(-111)-oriented monoclinic HfO2 after surface hydroxylation (2.3 × 10¹⁴ terminal and 2.3 × 10¹⁴ bridging OH groups/cm²), surface Hf atom (bonded to 6 O, and to N of the adsorbate; 1.8 Å below the adsorbate-free surface's top heavy atom) beside intact adsorbed SiH3(NEt2), θ = 0.76 nm⁻² / HSE06 ΔSCF on r2SCAN+rVV10 geometries (remark: its lab check passed, but had no case like this; less sure for a transition metal in a compound) / binding energy offset of the hafnium 4f7/2 photoemission peak from the substrate's own peak: 0.11 eV
a-InGaZnO (In:Ga:Zn = 3:1:1), O atom (bonded to 3 In and 1 Zn; 2.89 Å from the defect) at an O vacancy holding two H (charge +2; as one H on metal and a hydroxyl; the missing O was bonded to 2 In and 1 Ga; nearest metals Ga at 1.7 Å, In at 2.3 Å, In at 2.9 Å, In at 3.3 Å and Zn at 3.4 Å) / r2SCAN (remark: such values missed their lab check; a learned potential made the glass; includes a lasting rearrangement of the glass) / nuclear quadrupole coupling constant C_Q of ¹⁷O: 3.22 MHz / asymmetry parameter η of the electric field gradient tensor: 0.33
Mo (Im-3m), W-F complex (substitutional W and off-center substitutional F on two Mo sites), 108-site cell, d_pair = 4.58 Å, site-to-site distance 4.46 Å, 1 host neighbor in common, CN(F–Mo) = 5 / PBEsol on rescaled r2SCAN geometries (remark: the same calculation in r2SCAN missed its lab check on indium's pairs in Cu and Ag; may include binding to the vacancy beside F) / binding energy (positive for attraction): 0.008 eV
amorphous In-Ga-O with In:Ga = 3:1, Ga atom (bonded to 5 O; to 4 O without the defect; 3.78 Å from the defect) at an O vacancy (charge 0; the missing O was bonded to 3 In and 1 Ga; nearest metals In at 1.5 Å, In at 2.4 Å, Ga at 2.5 Å, In at 2.6 Å and In at 2.8 Å) / r2SCAN (remark: such values missed their lab check; a learned potential made the glass; it may ionize in a larger cell; includes a lasting rearrangement of the glass) / C_Q (e²qQ/h) of ⁷¹Ga: 20.9 MHz / asymmetry parameter η of the electric field gradient tensor: 0.47
amorphous In-Ga-O with In:Ga = 1:1, O atom (bonded to 4 In; to 2 In and 1 Ga without the defect; 2.53 Å from the defect) at interstitial H (charge -1; as H on metal; nearest metals Ga at 1.8 Å, In at 1.9 Å, In at 3.0 Å, In at 3.6 Å and In at 3.7 Å) / r2SCAN (remark: such values missed their lab check; a learned potential made the glass; usually not the lowest form at this charge; includes a lasting rearrangement of the glass; the sign means little, as η is near 1) / nuclear quadrupole coupling constant C_Q of ¹⁷O: -1.22 MHz / asymmetry parameter η of the electric field gradient tensor: 0.95
otherwise uncovered germanium (001) surface with 2×1 periodicity, reaction AlCl2* → AlCl* + Cl* (decomposition of an adsorbed fragment; the group's Cl moves to a surface Ge atom that is bonded to its site, and its Al atom bonds to a surface Ge atom that is two bonds from its site) at neighbouring atoms of two dimers in one row (Ge-AlCl2 and Ge-Cl), in-plane supercell area 2.56 nm² / HSE06-D3(BJ)//r2SCAN+rVV10 (remark: r2SCAN+rVV10 missed its lab check on barriers; a higher saddle may lie on the way; a state with two lone dangling bonds may have a lower, spin-polarized form; the surface rearranged as it relaxed) / activation energy Ea: 1.25 eV / barrier for the reverse reaction: 0.29 eV
CF2 adsorbed on a bare IrO2(110) slab, molecularly adsorbed at 0.83 per nm² / r2SCAN+rVV10 (remark: this method missed its lab check; the thin slab distorts; at best metastable, as a reacted form is lower in r2SCAN+rVV10) / ΔE_ads (negative means binding): -3.77 eV
CuCl(110), reaction Cu(NH3)* + NH3(g) → Cu(NH3)2* at a top Cu atom (originally bonded to 3 Cl), 1.60 nm² slab cell / RPBE//r2SCAN+rVV10 (remark: not checked against measurements; a state is an ion pair, not a neutral adsorbed molecule; the whole slab distorted, so it may not be the real surface) / energy change on ligand uptake: -0.57 eV
amorphous In-Ga oxide (In:Ga = 2:1), In atom (bonded to 5 O; 3.66 Å from the defect) at interstitial H (charge -1; as a hydroxyl; nearest metals In at 2.5 Å, In at 2.7 Å, In at 2.7 Å, In at 2.7 Å and In at 2.8 Å) / HSE06 on r2SCAN geometries (remark: such values missed their lab check, which had only other elements; a learned potential made the glass; metals trap two of the electrons, and in HSE06 such forms are almost never as stable as charge +1; includes a lasting rearrangement of the glass; the sign means little, as η is near 1) / C_Q(¹¹⁵In): -206 MHz
5-layer stack of InSe in AbbA BccB CaaC BccB AbbA stacking, stacking written from the bottom layer up, anion sites capitalized / rev-vdW-DF2 (remark: not checked against measurements) / unit-cell parameter frozen at the single-layer value: 4.035 angstrom / electrostatic potential jump from the vacuum below to the vacuum above: 0.0 mV / vertical electric polarisation P_2D (upwards taken as positive): 0.000 pC/m
a-InGaZnO (In:Ga:Zn = 2:3:1), O atom (bonded to 2 Ga at 1.84 to 1.87 Å), sample 5, generated by quenching, no defect introduced / HSE06 on r2SCAN geometries (remark: such values missed their lab check; a learned potential made the glass) / nuclear quadrupole coupling constant C_Q of ¹⁷O: 5.50 MHz
Pd_Al defect in the topmost plane of the Al-terminated (110) surface of Al3Ti / RPBE on rescaled rev-vdW-DF2 geometries (remark: the same calculation in rev-vdW-DF2 missed its lab check on pure metals) / E_sub (Pd replacing Al, solid Pd and Al as references): -0.46 eV / E_seg (vs. equivalent site 5.4 Å deep, negative when this site is preferred): -0.25 eV